DFT results

LuSF in P4/nmm was studied in SevenNet-0+D3(BJ) (machine-learned potential), where its highest zone-centre vibration of the computed cell equals 371.4 cm⁻¹. Ga$_4$P$_3$N in #221 was studied in MACE-MPA-0 (machine-learned potential), where its highest zone-centre vibration of the computed cell equals 231.1 cm⁻¹. Ta$_4$Nb$_4$NiPd$_3$ in #107 was studied in PBEsol (remark: doubtful: the k-mesh, or the interpolation on it, may be too coarse), where its highest zone-centre vibration of the computed cell equals 251.9 cm⁻¹. Within rVV10, AlGaNP in #1 is found to have a highest zone-centre vibration of the computed cell of 641.7 cm⁻¹ and an energy of mixing from Al2NP and Ga2NP in the R3m structure of -17.88 meV/atom. Within rVV10, YTiBr$_2$Cl$_4$ in #1 is found to have a highest zone-centre vibration of the computed cell of 299.5 cm⁻¹, a largest spin moment on one atom of 0.828 μB and an energy of mixing from YBrCl2 and TiBrCl2 in the P1 structure of 23.40 meV/atom. MoCuAl in #129 was studied in PET-MAD-S 1.6 (machine-learned potential), where its highest zone-centre vibration of the computed cell equals 306.3 cm⁻¹. Within PBEsol+D3, K$_2$Li$_4$BiAs in #25 is found to have a highest zone-centre vibration of the computed cell of 434.6 cm⁻¹ and an energy of mixing from KLi2As and KLi2Bi in the Pmmn structure of 13.03 meV/atom. Within r2SCAN, In$_4$S$_2$TeSe$_3$ in #1 is found to have a highest zone-centre vibration of the computed cell of 342.1 cm⁻¹ and an energy of mixing from In2STe2 and In2SSe2 in the Imm2 structure of 5.436 meV/atom. Ba$_2$O$_8$IBr$_3$ in #5 was studied in SevenNet-l3i5 (machine-learned potential), where its highest zone-centre vibration of the computed cell equals 706.8 cm⁻¹. InTe (indium(II) telluride) in #71 was studied in r2SCAN, where its highest zone-centre vibration of the computed cell equals 163.9 cm⁻¹. Pt$_3$Se$_4$S$_2$ in #12 was studied in r²SCAN+D3(BJ), where its highest zone-centre vibration of the computed cell equals 323.4 cm⁻¹. Within optPBE-vdW, Tl2SBr5Cl in I4mm is found to have a highest zone-centre vibration of the computed cell of 286.0 cm⁻¹. Within PBEsol, the barium calcium oxide BaCaO4 in C2/m is found to have a highest zone-centre vibration of the computed cell of 943.5 cm⁻¹. MoWO$_6$ in #2 was studied in HISS, where its highest zone-centre vibration of the computed cell equals 1132 cm⁻¹ and its energy of mixing from WO3 and MoO3 in the P21/c structure equals 8.645 meV/atom. Within r2SCAN, Sr3Ca5N4F4 in Cm is found to have a highest zone-centre vibration of the computed cell of 506.8 cm⁻¹ and an energy of mixing from Sr2NF and Ca2NF in the Fd-3m structure of 22.06 meV/atom. Sn$_2$Ge$_2$Te$_7$Se in #1 was studied in PBEsol, where its highest zone-centre vibration of the computed cell equals 257.2 cm⁻¹ and its energy of mixing from SnGeSe4 and SnGeTe4 in the P-42c structure equals 0.639 meV/atom. Within PBEsol, BaCa$_3$O$_4$ in #65 is found to have a highest zone-centre vibration of the computed cell of 486.4 cm⁻¹. ScNi2Si2 in I4/mmm was studied in MACE-MPA-0 (machine-learned potential), where its highest zone-centre vibration of the computed cell equals 430.8 cm⁻¹. CsK$_2$H$_6$N$_3$ in #8 was studied in HSE06, where its highest zone-centre vibration of the computed cell equals 3499 cm⁻¹. Ti3Mn3Ir2RhSn3 in Imm2 was studied in r2SCAN, where its highest zone-centre vibration of the computed cell equals 283.3 cm⁻¹ and its energy of mixing from TiMnRhSn and TiMnIrSn in the F-43m structure equals -0.395 meV/atom. ZnAl$_2$Se$_3$S in #8 was studied in r2SCAN, where its highest zone-centre vibration of the computed cell equals 433.5 cm⁻¹ and its energy of mixing from ZnAl2Se4 and ZnAl2S4 in the P-42m structure equals 5.369 meV/atom. MgZn$_2$SeTe$_2$ in #119 was studied in r2SCAN, where its highest zone-centre vibration of the computed cell equals 300.5 cm⁻¹. cubic zirconium(IV) oxide was studied in rigid-ion Morse (force field), where its highest zone-centre vibration of the computed cell equals 913.3 cm⁻¹. Y$_4$Se$_3$OF$_4$ in #107 was studied in r2SCAN, where its highest zone-centre vibration of the computed cell equals 616.4 cm⁻¹. Within PET-OMat-S+D3(BJ) (machine-learned potential), BaAg$_2$SiSeS$_3$ in #8 is found to have a highest zone-centre vibration of the computed cell of 510.5 cm⁻¹ and an energy of mixing from BaAg2SiSe4 and BaAg2SiS4 in the I-42m structure of 3.767 meV/atom. Pd$_8$NiPt in #65 was studied in r2SCAN (remark: doubtful: the result may have an error that comes from the set-up or the analysis), where its highest zone-centre vibration of the computed cell equals 218.5 cm⁻¹. Within PET-OMat-S+D3(BJ) (machine-learned potential), AlGa$_2$PAs$_2$ in #119 is found to have a highest zone-centre vibration of the computed cell of 390.7 cm⁻¹. wurtzite CdSe in P63mc was studied in r2SCAN, where its highest zone-centre vibration of the computed cell equals 183.9 cm⁻¹. Cs2KInCl4 in P2/m was studied in r2SCAN, where its highest zone-centre vibration of the computed cell equals 144.8 cm⁻¹. Ag$_3$AlGa$_2$O$_6$ in #12 was studied in r²SCAN+D3(BJ), where its highest zone-centre vibration of the computed cell equals 693.5 cm⁻¹ and its energy of mixing from AgAlO2 and AgGaO2 in the R-3m structure equals 4.175 meV/atom. Within r2SCAN, Ba$_2$Sr$_2$Ti$_2$Te$_3$Se$_5$ in #1 is found to have a highest zone-centre vibration of the computed cell of 369.5 cm⁻¹. CaCu$_2$Se$_2$ in #12 was studied in r2SCAN, where its highest zone-centre vibration of the computed cell equals 221.3 cm⁻¹.